With harmonic transition-state theory on RPBE//rev-vdW-DF2, we obtain for Mo(C6H6)2(ads) → Mo(C6H6)(ads) + C6H6(ads) on H-covered Mo(110), initial H coverage 4.6 atoms nm⁻² (slab cell with a surface area of 1.75 nm²) (remark: a lower path, on which other bonds change too, may exist; the path may rise further; any barrier to entering the layer is left out; only an estimate, as no saddle converged; may be too fast, as any rise to the separated fragments isn't counted) a log10 of the reactive sticking probability at 300 °C, assuming no blocking by the layer of -10.6.